First-principles data

Formula  Symmetry  Case  Functional  Result
Cl2 I4 Ru1 Tc1  C2/m  -  HSE06+D3  ΔE$_{f}$ -0.43 eV/atom
Pd1 Rh1 Si1  Pnma  -  r2SCAN meta-GGA  volume 13.8 A^3/atom
Cs2RhCl6  I4/mmm  -  r2SCAN+rVV10  spin polarisation of the current along its most favourable direction 0.0 %; maximal altermagnetic spin-splitting energy 0.00 eV; mean altermagnetic band splitting 0.000 eV; E(lowest non-altermagnetic order) − E(lowest altermagnetic order) -6.5 meV per magnetic atom
As7 Rb3  R$\bar{3}$  -  r2SCAN+rVV10  ρ 3.91 g cm⁻³; E$_{compound}$ − E$_{competing}$ phases 49 meV per atom; E$_{coh}$ 2.80 eV/atom
Br4 Cl1 Cs1 La2  I4/mcm  -  r2SCAN meta-GGA  ρ 4.70 g cm⁻³; E$_{compound}$ − E$_{competing}$ phases 35 meV per atom; E$_{coh}$ 4.02 eV/atom
Cl3 Cs2 Rb1  Immm  -  DD-r2SCANH with spin-orbit coupling  calculated bandgap 8.42 eV
La12Ni3CdZn3  R3  no spin  r2SCAN+rVV10  ρ 6.54 g cm⁻³; E$_{coh}$ 3.98 eV/atom; DOS at E$_{F}$ 1.154 per eV per atom
(C$_{4}$H$_{6}$N$_{2}$Br)Br  P2$_{1}$/m  -  r2SCAN+D4  volume 14.4 A^3/atom
Ca1 Ge4 Mn4 Y1  P4/mmm  -  r2SCAN meta-GGA  ρ 5.74 g cm⁻³; E$_{compound}$ − E$_{competing}$ phases -1 meV per atom; E$_{coh}$ 4.01 eV/atom; DOS at E$_{F}$ 0.28 per eV per atom
Ge4 Pd4 Sc3  Immm  -  r2SCAN meta-GGA  total magnetic moment per atom 0.00 μB/atom
Cr1 P1 V1  P4/nmm  no spin  DFT (PBE)  shear modulus G 59 GPa; elastic modulus 162 GPa
Ni2 Se2 Tl1  I4/mmm  -  r2SCAN meta-GGA  ΔE$_{f}$ -0.31 eV/atom